Simulation summary

r²SCAN on HSE06 geometries run on monoclinic ZrO2 [P21/c], Nb on Zr's site next to a vacancy of O, charge +2, spin 1/2, on the O site with 3 Zr at a mean 2.09 Å, about C1 symmetry, nucleus: Zr with 7 O at 2.05 to 2.28 Å, 3.4 Å from the atom with the most spin (remark: not checked against measurements) finished: ⁹¹Zr quadrupole coupling constant C_Q = -30.5 MHz
r²SCAN on HSE06 geometries run on HfZrO4 [Pc], S on O's site, polar orthorhombic phase, Hf and Zr in alternate (001) planes, charge +3, spin 1/2, on the O site with 2 Hf and 1 Zr at a mean 2.11 Å, about C1 symmetry, nucleus: Zr with 7 O at 1.97 to 2.37 Å, 4.38 Å from the atom with the most spin (remark: this charge is never the stable one) finished: ⁹¹Zr quadrupole coupling constant C_Q = 21.1 MHz, atomic spin population (Voronoi partitioning) = 0.010 electrons